Within r2SCAN+rVV10, polar o-HfO₂ with 6.25% of the cations replaced by In and 1.56% of the O sites left vacant as compensation ((001) film at -2% biaxial strain, one quasi-random Hf30In2O63 cell, lowest unconstrained path found for polarization reversal in 32 formula units) (remark: not checked against measurements) is found to have a switching barrier of 37.0 meV per formula unit.
polar orthorhombic (Pca21) ZrO2 with La on 6.25% of the cation sites and compensating vacancies on 1.56% of the O sites ((001) film at -3% biaxial strain, one quasi-random Zr30La2O63 cell, lowest unconstrained path found for polarization reversal in 32 formula units) was studied in HSE06 on r2SCAN+rVV10 geometries (remark: not checked against measurements; the path passes a structure below both polar states), where its switching barrier equals 27.1 meV per formula unit.